compound  space group  theory  result
Cr(N2H5)2(SO4)2  P-1  r²SCAN+rVV10  number of electrons in occupied 3p states per S atom 1.2; occupied S 3p band center relative to the valence band maximum -9.08 eV; number of electrons in occupied 2p states per O atom 4.8; occupied O 2p band center relative to the valence band maximum -5.75 eV
GaCu2Pt4  P1, no. 1  r2SCAN  number of electrons in occupied 4p states per Ga atom 2.3; gallium 4p band centre (filled states only, Fermi level at zero) -4.83 eV